Computed values

HISS run on interstitial O near the interface of SiO2 on Si0.5Ge0.5(001) strained to Si, 0.8 Å into the Si0.5Ge0.5 from interface 2, bonded to 2 Si at charge 0, bonded to 2 Si at charge -2 (remark: one site in one model; a metastable level in HSE06; the defect moves or rebonds away from this site; its depth differs with its charge; the same calculation in HSE06 missed its lab check) finished: thermodynamic charge transition level ε(-1/-2) referenced to the Si0.5Ge0.5 valence band maximum = 0.96 eV
TASK run on missing germanium atom near the interface of pseudomorphic Si0.5Ge0.5 on Si(001), 7.7 Å into the Si0.5Ge0.5 from interface 1, at a site bonded to 3 Ge + 1 Si (remark: one site in one model; one charge is only metastable; a nearby site is lower; a lower state of another sort isn't counted; the same calculation in HSE06 missed its lab check) finished: thermodynamic charge transition level ε(+1/0) referenced to the Si0.5Ge0.5 valence band maximum = -0.45 eV